formula, symmetry, method, mean Bader basin volume (Na) [Å³], mean Bader basin volume (Li) [Å³], mean Bader basin volume (Cr) [Å³], mean Bader basin volume (Br) [Å³]
Na3Li3CrBr8, "C2/m, no. 12", r2SCAN+U+rVV10, 9.2, 3.9, 12.6, 38.2